r²SCAN+rVV10 predicts that a Ru atom (bonded to 4 O, and to N of the surface) of intact adsorbed RuO4 on pristine TiN(100) (adsorbed at an areal density of 0.86/nm²) (remark: partly dissociated, with a bond stretched by over 18%) has a d_Ru-O of 2.05 Å, a Ru–N(surf) bond length of 1.98 Å and a vertical offset Δz from the highest non-H atom of the pre-adsorption surface of 1.9 Å. r²SCAN+rVV10 predicts that a surface Ru atom (bonded to O and 9 Ru, and to C of the adsorbate; 1.0 Å below the adsorbate-free surface's top heavy atom; one of 2 alike) beside intact adsorbed RuCpEt(CO)2 on O(2×2)/Ru(0001) surface with hcp-site O at 1/4 ML coverage (adsorbed at an areal density of 0.99/nm²) (remark: at best metastable, as a reacted form is lower) has a d_Ru-O of 2.04 Å, a smallest bonded Ru–Ru distance of 2.65 Å, a max. Ru-Ru bond distance of 2.83 Å and a bond length between surface Ru and adsorbate C of 2.20 Å.